DFT results

Within DFT (r2SCAN), SrNb$_6$Sn$_6$ in P6/mmm is found to have a resistivity times mean free path along worst axis of 49.0 ×10⁻¹⁶ Ω m².

Within DFT (r2SCAN), SrAlSn$_3$ in I4mm is found to have a resistivity times mean free path along worst axis of 131 ×10⁻¹⁶ Ω m².

Within DFT (r2SCAN), La$_3$PtIn$_3$Ge$_2$ in P$\bar{6}$2m is found to have a resistivity times mean free path along worst axis of 29.4 ×10⁻¹⁶ Ω m².

CaAuIn in P$\bar{6}$2m was studied in DFT (r2SCAN), where its resistivity times mean free path along worst axis equals 19.1 ×10⁻¹⁶ Ω m².